Simulation summary

WC predicts that BaHfO6PtSr (space group Cm, No. 8) (remark: doubtful: it includes the strain energy of another functional's geometry) has an excess enthalpy over a mechanical mixture of C2/m Sr2HfPtO6 and C2/m Ba2HfPtO6 of 12.38 meV per atom.